Calculated properties

Compound, Case, Functional, Remark, Shortest distance from the molecule's La to an inhibitor's S [Å], "Vertical position of the precursor's La atom relative to the topmost non-hydrogen atom of the unperturbed layer, positive above [Å]", Bader net charge of the adsorbate [e]
a-HfO2 with a surface OH coverage of 6.7 per nm², "tris(cyclopentadienyl)lanthanum adsorbed on a full inhibitor layer of butanethiol (bound by BuSH + OH* → C4H9S* + H2O; 3.3 per nm²), simulation cell cross-section 1.19 nm²", r2SCAN+rVV10, one patch of a glass that a learned potential made, 3.12, -0.1, -0.03